Calculations on the reaction O-H* + ZrCp(NMe2)3 → O-Zr(NMe2)3* + CpH (ZrCp(NMe2)3 = (cyclopentadienyl)tris(dimethylamido)zirconium) on a-SiO2 with a surface OH coverage of 4.1 per nm² (in-plane cell area 1.45 nm², pressure of the gas 10 Pa) with transition-state theory on HSE06-D3(BJ)//r2SCAN+rVV10 (remark: r2SCAN+rVV10 missed its lab check on sticking probabilities; a lower path may exist; one patch of a glass that a learned potential made; the saddle may be that of another motion; the slab has a lower form; with estimated vibrations) yield a decadic logarithm of the rate coefficient in s⁻¹ for reaction out of the adsorbed state at 250 °C of -3.7.
Calculations on the reaction N-H* + MoO2Cl2 → N-MoO2Cl* + HCl at a full inhibitor layer of 1,2-ethanedithiol (bound by ethanedithiol + NH2* → C2H5S2* + NH3; 3.4 per nm²) on amorphous Si3N4 with 4.3 NH2 and 4.3 NH per nm² (1.16 nm² cell, gas at 10 Pa) with transition-state theory on HSE06-D3(BJ)//r2SCAN+rVV10 (remark: not checked against measurements; its edge-sharing tetrahedra may be unusually reactive; one patch of a glass that a learned potential made; the reference layer relaxed to a lower form; the slab has a lower form; with estimated vibrations) yield a decadic logarithm of the rate coefficient in s⁻¹ for reaction out of the adsorbed state at 400 °C of 3.5.